Simulation summary

Q: What does DFT-LDA give for MgAlInSnO6 [#146]?
A: The cell volume per atom is 10.6 A^3/atom.

Task: estimate the SevenNet-l3i5 (machine-learned potential) result for Pt4AuSn [P21/m].
Answer: cell volume per atom 16.8 A^3/atom

Q: What does optB88-vdW give for Ca4MgTe4S [#71]?
A: The cell volume per atom is 29.6 A^3/atom.

Q: What does DFT (PBEsol) give for IrPdGe2 (iridium palladium germanide) [#31]?
A: The cell volume per atom is 15.5 A^3/atom.

Q: What does SG4 give for Ba4GeTeI2 [#10]?
A: The cell volume per atom is 42.3 A^3/atom.

Task: estimate the r2SCAN+D3(BJ) result for Y3PdZn3Ge2 [P-62m].
Answer: cell volume per atom 19.2 A^3/atom

Task: estimate the SevenNet-l3i5 (machine-learned potential) result for intermetallic V3Mo8 [#12].
Answer: cell volume per atom 15.2 A^3/atom

Task: estimate the PET-OMat-S (machine-learned potential) result for ordered ScAs0.5Sb0.5 [#166].
Answer: cell volume per atom 23.0 A^3/atom